Task: estimate the hybrid DFT (HSE06) result for orthorhombic Al3As2InP2 (space group Amm2) (+3.6% uniaxial strain along [100], other dimensions held).
Answer: calculated bandgap energy 1.94 eV

Task: estimate the rMS-RPBEl result for monoclinic Pb2SSe4TeZn4 (space group Cm).
Answer: hole effective mass m_h* harmonically averaged over directions 0.861 mₑ

Q: What does DFT (PBEsol) give for orthorhombic O4WYb (space group Cmmm)?
A: The N(E) within ~0.2 eV of E_F is 2.798 states/eV per atom, the isotropic shear modulus μ (Hill approximation) is 66.64 GPa, the E_VRH is 176.6 GPa, the Hill-averaged Poisson ratio is 0.325, the speed of sound (longitudinal, polycrystalline) is 5.292 km/s and the speed of sound (shear waves, polycrystal) is 2.694 km/s.

Task: estimate the DFT (PBEsol) result for LaFeRhSi2 (space group F222).
Answer: N(E) within ~0.4 eV of E_F 0.586 states/eV per atom

Task: estimate the DFT (r2SCAN) result for cubic AlGa7 (space group Fm-3m).
Answer: N(E) within ~0.2 eV of E_F 0.380 states/eV per atom

Task: estimate the DFT (LDA) result for monoclinic Mg3Nb2O8 (space group C2/m).
Answer: m_e* 2.15 mₑ

Task: estimate the EV93 result for NaGaIn2Cl6 (space group R-3).
Answer: mean electronic dielectric constant ε_∞ 3.541, mean long-wavelength refractive index 1.882 and optical birefringence (extraordinary minus ordinary) 0.052

Task: estimate the hybrid DFT (HSE06) result for tetragonal B2Co2NSr (space group I4/mmm) (at 5 GPa).
Answer: calculated bandgap energy 0.00 eV

Task: estimate the DFT (PBEsol) result for monoclinic Ge3O8Si (space group C2/m).
Answer: isotropic shear modulus μ (Hill approximation) 149.1 GPa, E_VRH 372.0 GPa, Hill-averaged Poisson ratio 0.247, speed of sound (longitudinal, polycrystalline) 8.795 km/s and speed of sound (shear waves, polycrystal) 5.097 km/s

Task: estimate the DFT (PBEsol) result for monoclinic Al3As4In (space group Cm) (remark: doubtful).
Answer: static k value 12.8

Task: estimate the DFT (r2SCAN) result for rhombohedral Ga2PtSr (space group R-3m).
Answer: bulk resistivity × MFP, basal plane 9.058 10⁻¹⁶ Ω m² and bulk resistivity × MFP, c direction 28.16 10⁻¹⁶ Ω m²

Task: estimate the DFT (PBEsol) result for Ag3Pd (space group I4/mmm).
Answer: V/N 16.0 Å³/atom